{"compound": "Ni4Cu3Ag2", "space_group": "Imm2", "method": "PET-OMat-S (machine-learned potential)", "lowest optical phonon at the zone centre (negative if imaginary) [cm⁻¹]": 102.5}
{"compound": "CoCu7", "space_group": "P2/m", "method": "PET-OMat-S (machine-learned potential)", "lowest optical phonon at the zone centre (negative if imaginary) [cm⁻¹]": 82.61}
{"compound": "chromium tantalum niobium boride CrTa₄NbB₆", "space_group": "P2/m, monoclinic", "method": "PBEsol", "lowest optical phonon at the zone centre (negative if imaginary) [cm⁻¹]": 134.2}
{"compound": "Pd8Zn2Pb", "space_group": "C2/m", "method": "PET-OMat-S (machine-learned potential)", "lowest optical phonon at the zone centre (negative if imaginary) [cm⁻¹]": 68.12}
{"compound": "ZnIn₂GeAs₄", "space_group": "I4̄2m, tetragonal", "method": "r2SCAN", "lowest optical phonon at the zone centre (negative if imaginary) [cm⁻¹]": 61.61}
{"compound": "TiTa₂Mo₄ intermetallic", "space_group": "C2/m, monoclinic", "method": "EAM (force field)", "lowest optical phonon at the zone centre (negative if imaginary) [cm⁻¹]": 110.1}
{"compound": "Ta₉Ir intermetallic", "space_group": "C2/m, monoclinic", "method": "PET-OMat-S (machine-learned potential)", "lowest optical phonon at the zone centre (negative if imaginary) [cm⁻¹]": 90.10}
{"compound": "Rh₃CuAl₄ intermetallic", "space_group": "P4/mmm, tetragonal", "method": "PBEsol", "lowest optical phonon at the zone centre (negative if imaginary) [cm⁻¹]": 94.01}
{"compound": "magnesium tin sulfide MgSnS₂", "space_group": "Pmmm, orthorhombic", "method": "PET-OMat-S (machine-learned potential)", "lowest optical phonon at the zone centre (negative if imaginary) [cm⁻¹]": -64.84}
{"compound": "yttrium gallium selenide Y₂Ga₂Se", "space_group": "R3̄m, rhombohedral", "method": "PET-MAD-S 1.6 (machine-learned potential)", "lowest optical phonon at the zone centre (negative if imaginary) [cm⁻¹]": 115.9}
{"compound": "Ta₃Ni intermetallic", "space_group": "Pm3̄n, cubic", "method": "PBEsol", "lowest optical phonon at the zone centre (negative if imaginary) [cm⁻¹]": 90.14}
{"compound": "Li₈Ga intermetallic", "space_group": "I4/mmm, tetragonal", "method": "PBEsol", "lowest optical phonon at the zone centre (negative if imaginary) [cm⁻¹]": 139.8}